DFT results

## wurtzite GaN [P63mc], interstitial Mo, charge +3, spin 3/2, about Cs symmetry, nucleus: Ga with 4 N at 1.82 to 2.21 Å, 1 Mo at 2.48 Å and 1 Ga at 2.62 Å, 2.48 Å from the atom with the most spin
HSE results
remark: the isotropic part lacks core polarization
⁶⁹Ga A-tensor eigenvalue of least magnitude: -11.7 MHz
middle principal value of A(⁶⁹Ga) by magnitude: -24.0 MHz
principal value of A(⁶⁹Ga) with the greatest magnitude: -26.2 MHz